one adsorbed manganese atom at a step with a triangular microfacet (B type) on the (0001) surface of hafnium was studied in RPBE (remark: functionals disagree on its spin), where its E_step − E_terrace (adatom at the lower step edge) equals -0.451 eV.
Within ωB97M-V/C-PCM//B3LYP-D4, the aqueous reaction of HF with WO2(OH)-NHWO2OH (a model cluster for the oxidised surface of tungsten nitride) that breaks the W–N bond (1 M etchant, 3 more waters treated explicitly, bond from the metal to the incoming group forms first) (remark: this method missed its lab check; includes the metal's uptake of water; the metal may hold too few waters; forms with a further bridge, which can be much lower, were left out) is found to have a relative Gibbs energy of the pre-reactive complex (25 °C, separated reactants as zero) of -49.5 kJ/mol, a G(TS1) − G(separated reactants) for W–F formation at 25 °C of -54.7 kJ/mol, a ΔG(separated reactants → intermediate) at 25 °C, with the bond still intact and a new ligand other than water on the metal of -58.3 kJ/mol and a product-complex free energy at 25 °C, referenced to the free reactants of -146.2 kJ/mol.
Within RPBE//rev-vdW-DF2, the reaction N2H4* → 2 NH2* on Ru(10-15) precovered with 2.4 Me-amd per nm² (1.69 nm² cell, Me-amd: N,N'-dimethylacetamidinate) is found to have an ETS − EIS, with the adsorbed reactant as initial state of 0.40 eV and a reverse barrier height, Eb,rev, from products at infinite separation on the surface of 1.90 eV.
Within HSE06, wurtzite ZnS with 33.3% Mg on the cation sublattice (unstressed single-domain crystal, disorder represented by a single Zn32Mg16S48 quasirandom cell) (remark: not checked against measurements) is found to have a C11 of 109 GPa, a C12 of 54 GPa, a C13 of 44 GPa, a C33 of 121 GPa and a C44 of 25 GPa.
Within LDA on r²SCAN+rVV10 geometries, a shorted capacitor of wurtzite Al0.67Sc0.33N (0001) on Mo(110) and under Ti-ended TiN(111) (8 cation planes thick, ordered alloy with zigzag chains of the rarer cation, bcc Mo and rock-salt TiN strained to fit the film, abrupt single-domain model, polarized toward the top interface) (remark: not checked against measurements; the top electrode is strained by up to 5.6%) is found to have an internal electric field along the film normal (positive along the polarization) of 3.4 MV/cm.
Within r²SCAN with a full core hole, an O atom (neighbours Ga at 1.88 Å (which has 4 O), Ga at 1.90 Å (4 O), Zn at 2.04 Å (4 O), In at 2.29 Å (5 O)) in amorphous 2:1:2 indium-gallium-zinc oxide (defect-free, melt-quenched sample 5, broadened by 1 eV, energy scale aligned to the experimental peak of ZnO) (remark: such values missed their lab check; a learned potential made the glass) is found to have an O K-edge XANES onset energy at σ = 0.25 Mb of 532.90 eV, an O K-edge absorption centroid position in the 528–548 eV window of 538.88 eV, an energy of the 1st of 2 peaks in the oxygen K-edge X-ray absorption spectrum of 535.5 eV and an O K-edge absorption peak energy (2nd of 2 peaks) of 537.5 eV.
Within rev-vdW-DF2, AlH(CH3) on the Al/Co-terminated (110) surface of CoAl at an initial CH2CHCH2 coverage of 3.3 nm⁻² (in-plane cell area 0.91 nm²) is found to have a d_min(Al–Co), adsorbate Al to surface Co of 2.29 Å, a nearest-neighbor distance from adsorbate Al to surface Al of 2.80 Å, a d_min(H–Co), adsorbate H to surface Co of 1.54 Å, a r(Al–C) within the adsorbate of 1.97 Å, a r(C–H) within the adsorbate of 1.10 Å and a r(Al–H) within the adsorbate of 1.87 Å.
a polar Pca2_1 Hf0.5Zr0.5O2(001) slab between the (110) faces of two molybdenum electrodes shorted together (8 cation planes thick, ordered alloy, bcc Mo strained to fit the film, single domain, polarization counted from cubic fluorite, with Ge in place of all the outermost cations at its top interface, polarized away from the top interface) was studied in r²SCAN+rVV10 (remark: not checked against measurements; the film became distorted at an interface), where its average out-of-plane polar off-centering of cations relative to anions in the bulk equals 0.29 Å.
Within PBEsol on HSE06 geometries, Mg on Si's site next to Mg on Si's site in 4H-SiC [P63mc] (4H polytype, charge +1, spin 5/2, on the hexagonal site of Si and the quasi-cubic site of Si, about Cs symmetry, nucleus: Mg with 4 C at 2.08 to 2.13 Å, part of the defect, 2.08 Å from the atom with the most spin, mean of 2 alike) (remark: not a gapped ground state in this method; the isotropic part lacks core polarization) is found to have an A_iso(²⁵Mg) of 1.69 MHz and an anisotropic ²⁵Mg hyperfine coupling constant b (A∥ = a + 2b) of 0.34 MHz.
Within HSE06, Ge on Ga's site next to Mn on Ga's site in wurtzite GaN [P63mc] (charge 0, spin 5/2, about C1 symmetry, nucleus: Ga with 4 N at 1.91 to 1.96 Å, 3.18 Å from the atom with the most spin, the higher in isotropic coupling's size of 2 such) (remark: the isotropic part lacks core polarization) is found to have a smallest-magnitude principal value of the ⁶⁹Ga hyperfine tensor of 7.81 MHz, an intermediate-magnitude principal value of the ⁶⁹Ga hyperfine tensor of 8.51 MHz and a ⁶⁹Ga principal hyperfine coupling constant (largest in magnitude) of 10.1 MHz.
the H3PO4-aided aqueous reaction of water with the SiGe model cluster Si(OH)3-GeH3 that breaks the Si–Ge bond (with 3 extra explicit water molecules and 1 M etchant, via an associative route other than the lowest route identified) was studied in PBE0-D3(BJ)/SMD//B3LYP-D4 (remark: this method missed its lab check; ωB97M-V's barriers for Ge and SiGe are far above those from measured etch rates), where its ΔG‡ at 25 °C (maximum rise in G from the reactants or any prior minimum) equals 92.4 kJ/mol.
Within RPBE, Cl/Ni(100) (single adatom) is found to have a nearest-neighbor Ni distance at the lowest-energy site of 2.41 Å, a height above the topmost atom of the clean surface at the most stable adsorption site of 1.62 Å, an atoms-in-molecules (AIM) charge at the lowest-energy site of -0.52 e and an abs(ms) of the adatom from Hirshfeld partitioning, lowest-energy adsorption site of 0.07 Bohr magnetons.